{"compound": "Ge(110), with one F on each top Ge atom", "system": "etch step (*Ge)(*GeF)GeF2 + HCl(g) → (*Ge)GeClF2 + *GeHF (HCl breaking the Ge-Ge chain bond; once the site has reacted with 1 F2), 1.36 nm² cell", "method": "transition-state theory on rev-vdW-DF2//r²SCAN+rVV10", "remark": "r2SCAN+rVV10 missed its lab check on barriers", "base-10 logarithm of the reaction rate in s⁻¹ per unoccupied site, starting from the gaseous reactant at 1 Torr and 25 °C": -6.5, "base-10 logarithm of the reaction rate in s⁻¹ per unoccupied site, starting from the gaseous reactant at 1 Torr and 250 °C": -2.3, "base-10 logarithm of the reaction rate in s⁻¹ per unoccupied site, starting from the gaseous reactant at 1 Torr and 600 °C": 0.1, "log10 of the rate constant in s⁻¹ for reaction from the adsorbed state at 25 °C": -2.3, "log10 of the rate constant in s⁻¹ for reaction from the adsorbed state at 250 °C": 4.1, "log10 of the rate constant in s⁻¹ for reaction from the adsorbed state at 600 °C": 7.5}
{"compound": "amorphous In-Ga-Zn oxide (In:Ga:Zn = 1:3:6)", "system": "Zn atom (bonded to 4 O; to 5 O without the defect; 2.27 Å from the defect) at an O vacancy (charge +2; the missing O was bonded to 1 In, 1 Ga and 2 Zn; nearest metals Ga at 2.2 Å, Zn at 2.2 Å, Zn at 2.3 Å, In at 2.5 Å and Zn at 2.9 Å)", "method": "HSE06 on r²SCAN geometries", "remark": "such values missed their lab check; a learned potential made the glass", "⁶⁷Zn quadrupolar coupling constant C_Q [MHz]": 34.2}
{"compound": "α-cristobalite SiO₂(101) surface with 4.9 single silanol groups/nm²", "system": "reaction O-SiH2(NHtBu)* + O → O-SiH(NHtBu)* + OH (hydrogen abstraction by a radical; following O-H* + SiH2(NHtBu)2 → O-SiH2(NHtBu)* + tBuNH2; the grafted Si is bonded to one O of the surface), 1.63 nm² cell", "method": "HSE06-D3(BJ)//r²SCAN+rVV10", "remark": "not checked against measurements", "reaction energy with reactants and products at infinite separation [eV]": -0.59, "ΔE (separated reactants → adsorbed products, before desorption) [eV]": -0.75, "ΔE for desorption of the volatile product [eV]": 0.16}
{"compound": "wurtzite GaN", "space_group": "P6₃mc", "system": "cadmium–cadmium complex (Cd(Ga)–Cd(Ga)), charge -1, spin 1/2, about Cs symmetry, nucleus: N with 3 Ga at 1.90 to 1.92 Å and 1 Cd at 2.17 Å, 3.32 Å from the atom with the most spin", "method": "r²SCAN on HSE06 geometries", "remark": "the sign means little, as η is near 1", "quadrupolar coupling constant C_Q for nitrogen-14 [MHz]": 0.30}
{"compound": "aminated m-HfO₂(001) with 3.8 bridging NH₂/nm² and 3.8 bridging OH/nm²", "system": "Hf atom (bonded to 4 N, and to O and N of the surface) of intact adsorbed Hf(NMe2)4, coverage 0.95 per nm²", "method": "r²SCAN ΔSCF on r²SCAN+rVV10 geometries", "remark": "not checked against measurements; the surface is metastable, as it has a lower form; at best metastable, as a reacted form is lower; less sure for a transition metal in a compound", "Hf 4f7/2 CLS (reference: Hf bonded to 4 N in gas-phase TDMAHf) [eV]": -0.29, "initial-state part of the Hf 4f7/2 binding-energy shift relative to Hf bonded to 4 N in gaseous Hf(NMe2)4 [eV]": 0.66, "final-state term of the Hf 4f7/2 CLS (total minus initial-state part) relative to Hf bonded to 4 N in gaseous TDMAH [eV]": -0.95}
{"compound": "gaseous BiPh", "system": "name: phenylbismuth", "method": "binary-encounter-Bethe (BEB) theory on G0W0 levels//ωB97X-D3(BJ)", "remark": "not checked against measurements", "total electron-impact ionization cross section at 50 eV [Å²]": 19.1, "total electron-impact ionization cross section at 70 eV [Å²]": 19.4, "total electron-impact ionization cross section at 100 eV [Å²]": 18.3, "total electron-impact ionization cross section at 200 eV [Å²]": 13.9, "total electron-impact ionization cross section at 500 eV [Å²]": 7.93, "total electron-impact ionization cross section at 1000 eV [Å²]": 4.75}
{"compound": "F occupying the oxygen site in a-Ga₂O₃", "system": "at an O site originally bonded to Ga at 1.83 Å, Ga at 1.91 Å, Ga at 1.92 Å", "method": "HSE06 hybrid DFT", "remark": "a learned potential made the glass; not checked against measurements; one site in one model", "Fermi level, counted upwards from the conduction band minimum, at which the ion takes two electrons and parts into a neutral O vacancy and a distant ion (charge +1) [eV]": -0.26}
{"compound": "isolated Al₂O₃(010) slab of 10 cation layers built from the θ phase (C2/m)", "system": "indexed on a 11.8 × 2.9 × 5.6 Å cell, with 6 H2O taken up on each face per 64 Å² cell", "method": "r²SCAN+rVV10", "remark": "not checked against measurements", "mean d(M–H₂O) for surface H₂O bonded to 1 cation [Å]": 2.04, "mean net Bader charge of H₂O attached to 1 cation at the surface [e]": -0.04}
{"compound": "amorphous InGaZnO_x (In/Ga/Zn molar ratio 3/1/2)", "system": "In atom (with a share of the trapped electrons; neighbours O at 2.20, 2.28, 2.29 and 2.38 Å; H at 1.83 Å; nearest metal Ga at 2.63 Å; 1.83 Å from the defect) at an O vacancy with one H 2.8 Å away (charge -1; as H on metal; the missing O was bonded to 1 In, 1 Ga and 2 Zn; the metals nearest to the vacant site are Ga at 1.5 Å, In at 1.8 Å, Zn at 2.7 Å, Zn at 2.9 Å and Zn at 3.0 Å)", "method": "HSE06 on r²SCAN geometries", "remark": "such values missed their lab check, which had only other elements; a learned potential made the glass; it may ionize in a larger cell; metals trap two of the electrons, and in HSE06 such forms are almost never as stable as charge +1", "¹¹⁵In quadrupole coupling C_Q (eQV_zz/h) [MHz]": -377, "η_Q": 0.52}
{"compound": "AlH(CH₃)Cl* dissociating to Al(CH₃)Cl* + H* on Al/Cu-terminated θ-CuAl₂(101)", "method": "r²SCAN+rVV10//rev-vdW-DF2", "remark": "this method puts whole depositions too far uphill", "reaction energy E_rxn, non-interacting separate adsorbates [eV]": -0.27}
{"compound": "V₂AlC", "space_group": "P6₃/mmc", "system": "substitutional palladium impurity at the vanadium site", "method": "PBEsol on r²SCAN geometries", "remark": "not checked against measurements", "defect formation energy of dissolved Pd, chemical potentials fixed by bulk Pd and bulk V [eV]": 1.98}
{"compound": "4H-SiC", "system": "fluorine–beryllium complex (Fᵢ–Be(Si)), 4H polytype, charge 0, spin 1/2, on the hexagonal site of Si, about Cs symmetry, nucleus: Si with 4 C at 1.84 to 1.89 Å, 1.84 Å from the atom with the most spin", "method": "PBEsol on HSE06 geometries", "net spin within the atom's Voronoi cell [electrons]": 0.014}
{"compound": "gas-phase ligand-exchange reaction Rh(acac)(1,5-cod) + SiH₂I₂ → Rh(1,5-cod)I + SiH₂IOC(CH₃)(CHC(CH₃)(O))", "system": "acac: acetylacetonate, cod: 1,5-cyclooctadiene", "method": "ωB97X-D3(BJ)", "S(TS) − S(separated reactants) at 298 K and 1 bar on the singlet spin surface [J/(mol K)]": -209.2, "ΔZPVE from the separated reactants to the singlet TS [kJ mol⁻¹]": 5.4}
{"compound": "amorphous InGaZnO_x (In/Ga/Zn molar ratio 2/1/3)", "system": "O atom (bonded to 2 In and 2 Zn; 3.05 Å from the defect) at an O vacancy holding two H (charge 0; as two H on metals; the missing O was bonded to 1 Ga and 3 Zn; nearest metals Zn at 1.9 Å, Zn at 2.0 Å, Zn at 2.5 Å, Ga at 3.2 Å and Zn at 3.3 Å)", "method": "r2SCAN meta-GGA", "remark": "such values missed their lab check; a learned potential made the glass", "C_Q (e²qQ/h) of ¹⁷O [MHz]": 2.80, "η_Q": 0.48}
{"compound": "decomposition of *HCOOH to *HCO and *OH on CH₂CHCHCH₂-modified Ru(0001) (CH₂CHCHCH₂ coverage 2.0 nm⁻²)", "system": "1.02 nm² cell", "method": "harmonic transition-state theory on r²SCAN+rVV10//rev-vdW-DF2", "remark": "the same calculation in rev-vdW-DF2 missed its lab check on clean surfaces' barriers; an adsorbed state may be short-lived", "common logarithm of the rate constant of the back reaction in s⁻¹ per site, at 300 °C and unit coverages": 3.9}
{"compound": "zinc-blende Si₀.₅Ge₀.₅", "space_group": "F-43m", "system": "substitutional rhenium impurity at the silicon site, an ordered alloy, charge +1, spin 1, about Td symmetry, nucleus: Ge with 3 Si at 2.41 Å and 1 Re at 2.46 Å, 2.46 Å from the atom with the most spin, mean of 4 alike", "method": "r²SCAN on HSE06 geometries", "remark": "the isotropic part lacks core polarization", "⁷³Ge isotropic HF parameter a [MHz]": 9.99, "⁷³Ge axial hyperfine parameter b (defined by A∥ = a + 2b) [MHz]": 0.84}
{"compound": "Rh", "space_group": "Fm-3m", "system": "bismuth diffusion via vacancies, on Rh's site, paired with a vacancy of Rh", "method": "PBEsol on r²SCAN geometries", "remark": "the same calculation in r2SCAN missed its lab check on differences between solutes", "intrinsic diffusion activation energy (equilibrium vacancies) [eV]": 3.57, "diffusion activation energy at constant vacancy concentration [eV]": 1.40}
{"compound": "the gas-phase silylation IrCl(CO)3 + SiH2Cl2 → Ir(SiHCl2)(CO)3 + HCl", "method": "ωB97X-D3(BJ)", "entropy of reaction at 298 K and 1 bar [J/(mol K)]": -16.7, "zero-point energy correction to the reaction enthalpy [kJ mol⁻¹]": -6.0}
{"compound": "Ta(N(CH3)2)2 adsorbed on Al-terminated Al3Ta(110) precovered with 17.2 Al per nm²", "system": "1.4 nm² cell", "method": "optB88-vdW//rev-vdW-DF2", "remark": "the same calculation in rev-vdW-DF2 missed its lab check on clean surfaces", "reaction energy to form it from solid tantalum and gaseous CH₄, NH₃ and H₂ [eV]": 2.71, "change in adsorbate binding energy from the clean surface (positive = weakened, negative = strengthened) [eV]": 0.20}
{"compound": "antipolar orthorhombic (Pbca) HfO2 with Ca on 3.12% of the cation sites, compensating vacancies on 1.56% of the O sites and uncompensated vacancies on 3.12% of the O sites", "system": "stress-free, one quasi-random Hf31CaO61 cell", "method": "r²SCAN+rVV10", "effective CN of Ca": 6.0, "average bond length of Ca [Å]": 2.296, "effective CN of Hf": 6.5, "average bond length of Hf [Å]": 2.127, "effective CN of O": 3.4, "average bond length of O [Å]": 2.129}
{"compound": "cubic CaF₂", "system": "missing fluorine atom, net spin 0 μB at charge +1 and 1 μB at charge 0", "method": "r²SCAN + one-dimensional multiphonon theory with HSE06 coupling", "remark": "from an extrapolated curve; near or past the s-wave limit, so it only shows fast capture; such values missed their lab check badly, and real capture can be far faster", "direct multiphonon electron capture cross-section at 300 K, charge state +1 [cm²]": 2.2e-12}
{"compound": "dangling bond of Si3≡Si• type near the Si(001)/HfO₂ interface", "system": "0.7 Å into the Si from interface 2, the lower (001) face of Si against HfO2, total charge 0, reaction: Si-Cl + H2O → Si-OH + HCl", "method": "RPBE", "remark": "one path at one site in one model; an end point may not be fully relaxed; more than one step, with one saddle converged; not checked against measurements", "TS energy vs. isolated neutral passivated site + H₂O(g) [eV]": 2.02}
{"compound": "wurtzite ZnO", "system": "substitutional iridium impurity at the zinc site, net spin 2 μB at charge +1 and 3 μB at charge 0", "method": "HSE06 hybrid DFT", "remark": "a lower electronic state was found; one vibration describes it poorly; from an extrapolated curve; such values missed their lab check", "Huang–Rhys S of the final charge state 0 after a vertical transition at the geometry of charge state +1": 60}
{"compound": "the reaction Al(C2H5)(EtCp)* → Al(C2H5)* + (EtCp)* on Al-terminated NiAl(100)", "method": "harmonic transition-state theory on RPBE//rev-vdW-DF2", "remark": "no saddle, as the path falls straight to the products", "common logarithm of the rate constant of the back reaction in s⁻¹ per site, at 300 °C and unit coverages": -0.9}